Si(110) slab with H atoms on the remaining surface sites, band of the Si-H stretch of SiH bonded to three Si (2 modes per cell) at the reacting site before the step AsH3(g) → AsH2* + H* (at two bonded surface atoms (bare Si and bare Si)), 1.3 nm² surface cell
functional: DFT-PBEsol
harmonic wavenumber (intensity-weighted mean): 2081 cm-1